Calculations on rhombohedral FeCoSi4 (space group R-3m) with r2SCAN (remark: the magnetic order is undecided) yield a largest atomic moment of 0.73 μB, a magnetisation of 0.00 T, a size of the spin polarisation at Fermi level of 0.00 % and a lead of parallel spins over the best other order of -2 meV per magnetic atom.

With r2SCAN, we obtain for Ca4ZrN3 (space group P21/m) a net magnetic moment of 0.1 μB/atom.

With r²SCAN+rVV10, we obtain for monoclinic GaAlS3 (space group Cm) a density of 2.99 g/cm³, an energy above competing phases of 17 meV/atom and a cohesive energy of 4.21 eV/atom.

With r²SCAN's bands fitted to HSE06's (with spin-orbit coupling), we obtain for Ga4SnSb2Se (space group I-42m) a band gap of the bands used, in HSE06 with spin-orbit coupling of 0.59 eV.